{"formula": "fcc nickel hydride", "xc": "r2SCAN", "average volume per atom [Å^3/atom]": 6.2}
{"formula": "tetrahedral lithium iron(III) oxide", "xc": "r2SCAN+U", "average volume per atom [Å^3/atom]": 11.0}
{"formula": "Ag2La4O", "sg": "I4/mmm, tetragonal", "xc": "r2SCAN", "K0 [GPa]": 62}
{"formula": "AlFeSi", "sg": "I4mm, tetragonal", "xc": "r2SCAN", "remark": "the magnetic order is undecided", "largest atom-resolved magnetic moment [μB]": 1.31, "magnetisation μ0M [T]": 0.00, "Fermi-level spin polarization magnitude [%]": 0.00, "min(E_non-FM) − EFM [meV per magnetic atom]": -4}
{"formula": "Te17Se12", "sg": "P1", "xc": "r2SCAN+rVV10", "average volume per atom [Å^3/atom]": 34.7}
{"formula": "F5Li2Mn", "sg": "C2/c, monoclinic", "xc": "r2SCAN+U", "total magnetic moment per atom [μ_B/atom]": 0.00}
{"formula": "cubic cadmium sulfide", "sg": "F-43m, cubic", "xc": "diffusion Monte Carlo on cohesion (with LDA's fixed nodes, against r2SCAN)", "diffusion Monte Carlo correction to the cohesive energy [eV/atom]": -0.03}
{"formula": "MgNi3H6", "sg": "R3", "case": "(11-20) surface, no spin", "xc": "r2SCAN", "surface energy [J/m²]": 0.75}
{"formula": "Li3CuB3O7", "sg": "P-1", "xc": "r2SCAN", "modulus of rigidity (G) [GPa]": 33, "Young modulus [GPa]": 84}
{"formula": "CaGeSr", "sg": "F-43m, cubic", "xc": "r2SCAN", "computed E_gap [eV]": 0.70}
{"formula": "ScMg2Zn", "sg": "F-43m", "xc": "r2SCAN", "average volume per atom [Å^3/atom]": 19.5}
{"formula": "BiInO4", "sg": "P2/c", "xc": "r2SCAN+rVV10", "average volume per atom [Å^3/atom]": 13.0}
{"formula": "CoMn3", "sg": "Cmcm, orthorhombic", "xc": "r2SCAN", "crystal density [g/cc]": 7.21, "signed distance to the hull of all other phases (positive above) [meV/atom]": 64, "cohesive energy Ec [eV/atom]": 3.71, "density of states at the Fermi energy [per eV per atom]": 0.46}
{"formula": "double perovskite barium manganese tungstate", "xc": "r2SCAN+U", "modulus of rigidity (G) [GPa]": 68, "Young modulus [GPa]": 175}
{"formula": "GeTeY2", "sg": "R-3m, rhombohedral", "xc": "r2SCAN", "crystal density [g/cc]": 5.65, "signed distance to the hull of all other phases (positive above) [meV/atom]": -34, "cohesive energy Ec [eV/atom]": 5.02, "density of states at the Fermi energy [per eV per atom]": 0.10}
{"formula": "Cr5SiB2", "sg": "I4/mcm", "xc": "r2SCAN", "γ at τ_max [%]": 22, "peak shear stress of the perfect crystal on (001) along the a axis [GPa]": 24.3}